{"formula": "CdMg5Hg2Te8", "sg": "#6", "xc": "HSE06", "CBM effective mass [m0]": 0.12}
{"formula": "Pb6S2TeSe3", "sg": "#8", "xc": "r²SCAN", "remark": "doubtful", "CBM effective mass [m0]": 0.16}
{"formula": "ZnHg2Cd2Se5", "sg": "#8", "xc": "r²SCAN", "CBM effective mass [m0]": 0.04}
{"formula": "Au2AgRbSe2", "sg": "#12", "xc": "PBEsol", "CBM effective mass [m0]": 0.33}
{"formula": "AgNi2GaF8", "sg": "Cmmm", "xc": "WC", "CBM effective mass [m0]": 1.50}
{"formula": "magnesium hafnate (MgHfO3)", "sg": "#148", "xc": "LDA", "CBM effective mass [m0]": 1.95}
{"formula": "RbKCs2Te6", "sg": "#8", "xc": "vdW-DF-cx", "CBM effective mass [m0]": 0.64}
{"formula": "ZnHgMg2S4", "sg": "#156", "xc": "PBEsol+D3(BJ)", "CBM effective mass [m0]": 0.17}
{"formula": "Rb2SiH5F", "sg": "I4mm", "xc": "r²SCAN", "CBM effective mass [m0]": 0.57}
{"formula": "Mo3W2S9Se", "sg": "#8", "case": "freestanding sheet, layer count 2", "xc": "HSE06+D3(BJ)", "CBM effective mass [m0]": 0.36}
{"formula": "K2LiBP2", "sg": "C2/m", "xc": "AM05", "CBM effective mass [m0]": 0.73}
{"formula": "CaZnP", "sg": "C2/m", "xc": "PBEsol", "remark": "doubtful", "CBM effective mass [m0]": 0.43}